{"formula": "BaSr3Ca2Tc2O12", "sg": "P-4", "xc": "r²SCAN", "energy of formation [eV per atom]": -2.7}
{"formula": "Y2PTe", "sg": "R-3m, rhombohedral", "xc": "r2SCAN+SOC", "remark": "doubtful: it includes the strain energy of another functional's geometry", "energy of formation [eV per atom]": -1.8}
{"formula": "Zr4Co3NiSi4", "sg": "Pm, monoclinic", "xc": "PET-OMat-S (machine-learned potential)", "energy of formation [eV per atom]": -0.9}
{"formula": "TaTi2Mo5", "sg": "P42/mmc, tetragonal", "xc": "LAK", "remark": "doubtful: it includes the strain energy of another functional's geometry", "energy of formation [eV per atom]": 0.0}
{"formula": "C15 TaV2", "xc": "r2SCAN+SOC", "energy of formation [eV per atom]": -0.1}
{"formula": "Cu4ZnHgGe2Se6Te2", "sg": "Amm2", "xc": "GGA-PBEsol", "energy of formation [eV per atom]": -0.2}
{"formula": "TaVMnOs", "sg": "I4/mmm, tetragonal", "xc": "GGA-PBEsol", "energy of formation [eV per atom]": -0.3}
{"formula": "ZnCdSn2O6", "sg": "R3, rhombohedral", "xc": "GGA-PBEsol", "energy of formation [eV per atom]": -1.5}
{"formula": "Nb5Cr", "sg": "Cmmm, orthorhombic", "xc": "r2SCAN+rVV10", "energy of formation [eV per atom]": 0.1}
{"formula": "RuCuAl4", "sg": "P4/nbm, tetragonal", "xc": "rev-vdW-DF2", "remark": "doubtful: it includes the strain energy of another functional's geometry", "energy of formation [eV per atom]": -0.3}
{"formula": "Na4Se3S", "sg": "P3m1, trigonal", "xc": "SevenNet-0 (machine-learned potential)", "energy of formation [eV per atom]": -0.8}
{"formula": "AgAu8Cu6", "sg": "R-3", "xc": "GGA-PBEsol", "energy of formation [eV per atom]": 0.1}
{"formula": "LaTi2Ga4", "sg": "I4/mmm, tetragonal", "xc": "PET-OMAD-S (machine-learned potential)", "energy of formation [eV per atom]": -0.5}
{"formula": "Ti4InSiC2", "sg": "P-6m2, hexagonal", "xc": "GGA-PBEsol", "energy of formation [eV per atom]": -0.8}
{"formula": "LaAl3S6", "sg": "R3, rhombohedral", "xc": "PET-MAD-S 1.6 (machine-learned potential)", "energy of formation [eV per atom]": -1.5}
{"formula": "InGaAlAs3", "sg": "P3m1, trigonal", "xc": "GGA-PBEsol", "energy of formation [eV per atom]": -0.3}
{"formula": "ScAgSn", "sg": "P63mc", "xc": "r²SCAN", "energy of formation [eV per atom]": -0.5}
{"formula": "RbCrCl3", "sg": "C2/c", "xc": "vdW-DF2", "remark": "not the ground state; doubtful: it includes the strain energy of another functional's geometry", "energy of formation [eV per atom]": -1.8}
{"formula": "Pt3S2Te3Se", "case": "free-standing 2D crystal", "xc": "GGA-PBEsol", "energy of formation [eV per atom]": -0.3}
{"formula": "CsZnBr3", "sg": "C2/m, monoclinic", "xc": "GGA-PBEsol", "energy of formation [eV per atom]": -1.4}
{"formula": "InSnO3", "sg": "P-31m", "xc": "MACE-MPA-0 (machine-learned potential)", "energy of formation [eV per atom]": -1.5}
{"formula": "Cu2HgGeS3Te", "sg": "Cm", "xc": "BEEF-vdW", "remark": "doubtful: it includes the strain energy of another functional's geometry", "energy of formation [eV per atom]": -0.2}
{"formula": "LiAgMn2Zr2S8", "sg": "Imm2, orthorhombic", "xc": "MACE-MPA-0 (machine-learned potential)", "remark": "not the ground state", "energy of formation [eV per atom]": -1.0}
{"formula": "Ca2Au2Cu", "sg": "Immm", "xc": "GGA-PBEsol", "energy of formation [eV per atom]": -0.6}